Computed values

Crystal	Symmetry	Case	Method	Remark	Result
Fr3OI	P63/mmc, hexagonal	N substituting for O, substitution level 1/6	r2SCAN	-	net spin magnetic moment per cell 0.999 Bohr magnetons; highest spin magnetic moment among all atomic sites 0.613 Bohr magnetons
α-MoTe2	-	Sc substituting for Mo, substitution level 1/8	LDA	doubtful: the moment doesn't fit the electron count, so bands are partly filled on this k-mesh	net spin magnetic moment per cell 0.526 Bohr magnetons; highest spin magnetic moment among all atomic sites 0.121 Bohr magnetons
Nb2C	P-3m1	Mn substituting for Nb, 1 in 18	MS-PBEl	doubtful	net spin magnetic moment per cell 2.413 Bohr magnetons
TlSe-type InGaTe2	I4/mcm	Co substituting for In, 1 in 8	PBEsol	doubtful: the run may have ended in a false, metastable or unconverged electronic or spin state	net spin magnetic moment per cell 2.006 Bohr magnetons; highest spin magnetic moment among all atomic sites 2.061 Bohr magnetons
rhombohedral BaTiO3	R3m	Na substituting for Ti, 1 in 7	r2SCAN	-	net spin magnetic moment per cell 2.999 Bohr magnetons; highest spin magnetic moment among all atomic sites 0.210 Bohr magnetons
ordered PbSnS0.5Se1.5	P4mm, tetragonal	Bi substituting for Se (site 2 of 3), substitution level 1/12	mBJ	doubtful	net spin magnetic moment per cell 0.338 Bohr magnetons; highest spin magnetic moment among all atomic sites 0.092 Bohr magnetons
Ba2MnO3	C2/c, monoclinic	N substituting for O (site 2 of 4), substitution level 1/12	r2SCAN	not the ground state	net spin magnetic moment per cell 19 Bohr magnetons; highest spin magnetic moment among all atomic sites 4.001 Bohr magnetons
cubic antiperovskite Ca3SnO	-	C substituting for O, substitution level 1/8	r2SCAN	doubtful: the moment doesn't fit the electron count, so bands are partly filled on this k-mesh	net spin magnetic moment per cell 1.25 Bohr magnetons; highest spin magnetic moment among all atomic sites 0.267 Bohr magnetons
L10 MnAl	-	Ag substituting for Mn, substitution level 1/16	HSE06	doubtful	net spin magnetic moment per cell 54.38 Bohr magnetons
ZnTiSiO5	Cc, monoclinic	Al substituting for Si, substitution level 1/4	vdW-DF-cx	-	net spin magnetic moment per cell 1 Bohr magnetons; highest spin magnetic moment among all atomic sites 0.668 Bohr magnetons
Na4FeO3	Cc, monoclinic	neutral missing Na atom (site 1 of 4), 32-atom host supercell	PBEsol	-	net spin magnetic moment per cell 15 Bohr magnetons; highest spin magnetic moment among all atomic sites 3.118 Bohr magnetons
CrPtPd6	P4/mmm, tetragonal	neutral missing Pd atom (site 2 of 2), 32-atom host supercell	HSE06	doubtful	net spin magnetic moment per cell 7.996 Bohr magnetons
CsCl-type ScIr	-	neutral Sc on the Ir site, 32-atom host supercell	r2SCAN	doubtful	net spin magnetic moment per cell 0.287 Bohr magnetons; highest spin magnetic moment among all atomic sites 0.116 Bohr magnetons
Cu2ZnSiS4	Pmn21	Bi substituting for Si, 1 in 4	PBEsol	doubtful: the moment doesn't fit the electron count, so bands are partly filled on this k-mesh	net spin magnetic moment per cell 0.856 Bohr magnetons; highest spin magnetic moment among all atomic sites 0.098 Bohr magnetons
Ca3NSb	P63/mmc	Si substituting for Sb, 1 in 6	HSE06	doubtful	net spin magnetic moment per cell 0.250 Bohr magnetons; highest spin magnetic moment among all atomic sites 0.027 Bohr magnetons
K2RuF2Cl4	C2/m	Cs substituting for K, 1 in 8	r2SCAN	-	net spin magnetic moment per cell 8 Bohr magnetons; highest spin magnetic moment among all atomic sites 1.596 Bohr magnetons